orthorhombic La2GaAl3 (Fmmm, no. 69) | r²SCAN | density ρ: 4.70 g/cm3 | energy above the convex hull of competing phases: 16 meV atom⁻¹ | cohesive energy: 4.18 eV atom⁻¹ | density of states at the Fermi level: 0.52 per eV per atom
orthorhombic Sc5Sb4Se (Immm, no. 71) | r²SCAN | incompressibility: 73 GPa
tetragonal Ta14O17 (I4/mmm, no. 139) | r²SCAN | net spin moment: 0.00 μB per atom
orthorhombic thallous perrhenate (TlReO4) (Pbcn, no. 60) | r²SCAN+rVV10 | density ρ: 6.84 g/cm3 | energy above the convex hull of competing phases: 21 meV atom⁻¹ | cohesive energy: 5.26 eV atom⁻¹ [observed: TlReO4 (phase not stated): density = 6.89 g/cm³]
rhombohedral Pt2CuSn4 (R-3m, no. 166) | r²SCAN | density ρ: 10.55 g/cm3 | energy above the convex hull of competing phases: 12 meV atom⁻¹ | cohesive energy: 4.41 eV atom⁻¹ | density of states at the Fermi level: 0.34 per eV per atom
orthorhombic KCo3O6 (Cmcm, no. 63) | r²SCAN | ΔEf: -1.38 eV atom⁻¹
monoclinic LiMgAlS3 (Cc, no. 9) | r²SCAN | volume: 20.9 Å³ per atom
(100) orthorhombic Zr2IrAu3 surface (Amm2, no. 38) | r²SCAN | surface energy γ: 1.39 J m⁻²
orthorhombic UFeAs (Pnma, no. 62) | r²SCAN | incompressibility: 101 GPa
tetragonal SrYGe (I4/mmm, no. 139) | r²SCAN | net spin moment: 0.00 μB per atom
monoclinic Y2ScTiGe2 (Cm, no. 8) | r²SCAN | largest atomic magnetic moment: 1.12 Bohr magnetons | saturation magnetic polarisation Js: 0.22 T | magnitude of the spin polarisation of the Fermi-level density of states: 55 % | energetic preference for ferromagnetism over the lowest-lying alternative ordering: 26 meV per magnetic atom
tetragonal PdSi4Se8 (P-4, no. 81) | r²SCAN+rVV10 | density ρ: 4.54 g/cm3 | cohesive energy: 3.87 eV atom⁻¹